La4Se7S (P1)
functional: MACE-MPA-0 (machine-learned potential)
LaSe2–LaS2 mixing energy (P21/c endmembers as reference): -1.305 meV per atom

La4Se3S5 (P1)
functional: DFT-PBEsol
LaSe2–LaS2 mixing energy (P21/c endmembers as reference): 7.504 meV per atom